formula & symmetry & measured & functional & remark & E$_{f}$ [eV/atom] \\
\hline
Pd2AgAl & P4/mmm & - & LDA & - & -0.61 \\
Ti$_{4}$IrPd & P4/mmm & - & PET-OMat-S (machine-learned potential) & - & -0.58 \\
Lu$_{4}$S$_{3}$O$_{4}$ & Amm2 & - & PBEsol & - & -2.89 \\
Ta$_{2}$W$_{2}$Ti & C2/m & - & r²SCAN & - & -0.01 \\
V$_{3}$CuN & Pm$\bar{3}$m & - & SOGGA11 & - & -0.55 \\
HgGa2Se2Te2 & C2 & - & PBEsol & - & -0.37 \\
Ba$_{6}$NaCd$_{2}$In$_{3}$ & Immm & - & HSE06 & doubtful: it includes the strain energy of another functional's geometry & -0.34 \\
Hg2PbGeP4 & I-4 & - & PET-OMat-S (machine-learned potential) & - & 0.13 \\
ZnPtH$_{6}$ & R$\bar{3}$ & - & r²SCAN & - & 0.06 \\
CsRbKIrBr$_{6}$ & F$\bar{4}$3m & - & rev-vdW-DF2 & - & -1.40 \\
MgCdZn$_{2}$O$_{4}$ & P3m1 & - & WC & doubtful: it includes the strain energy of another functional's geometry & -1.62 \\
NiAlH$_{6}$ & R$\bar{3}$ & - & r²SCAN & - & 0.10 \\
Cu$_{6}$Te$_{3}$Se & R3 & - & PBEsol & - & -0.02 \\
CdS & P3$_{2}$21 & CdS (α (hexagonal), P63mc): formation enthalpy -162 kJ/mol, or -0.84 eV/atom (298 K) & rVV10 & - & -0.63 \\
RbPbSbBr6 & P312 & - & revTPSS & doubtful: it includes the strain energy of another functional's geometry & -1.09 \\
chalcopyrite CuGaSe$_{2}$ & I$\bar{4}$2d & formation enthalpy -316.6 kJ/mol & PBEsol & - & -0.46 \\
K$_{3}$Sc$_{3}$Se$_{2}$STe$_{3}$ & Cm & - & r²SCAN & - & -1.69 \\
Cd3Ga3Sb3SeS2 & Cm & - & PBEsol & - & -0.36 \\
MgHg$_{5}$SSe$_{5}$ & Cm & - & PBEsol & - & -0.32 \\
Tl2SBr2Cl4 & I4/mmm & - & HSE06 & - & -0.49 \\
Nb$_{2}$AuC & R$\bar{3}$m & - & PBEsol & - & -0.48 \\
PbHfO3 & C2/m & - & r2SCAN+rVV10 & - & -2.78 \\
Zr2PdH2 & I4/mmm & - & PBEsol & - & -0.62 \\
KNaPbHgCl$_{6}$ & R3 & - & r²SCAN & - & -1.50 \\
PtPdAgIn & Pmmm & - & HSE06 & - & -0.49 \\
Cd5SSe3Te & R3m & - & LDA & - & -0.43 \\
Sn$_{3}$S$_{2}$Te & P$\bar{3}$m1 & - & r²SCAN & - & -0.34 \\
CaHN & I4mm & - & RPA@r2SCAN & - & -0.78 \\
Sc$_{3}$Co$_{6}$ZnIn$_{2}$ & C2/m & - & PBEsol & - & -0.21 \\
SnFe$_{3}$Ge$_{2}$ & P6/mmm & - & HSE06 & - & 0.03 \\
Mg$_{2}$SnGeP$_{4}$ & I$\bar{4}$ & - & r2SCAN+rVV10 & doubtful: it includes the strain energy of another functional's geometry & -0.39 \\
Sr$_{2}$AlNbO$_{6}$ & I4/m & - & r²SCAN & doubtful & -3.30 \\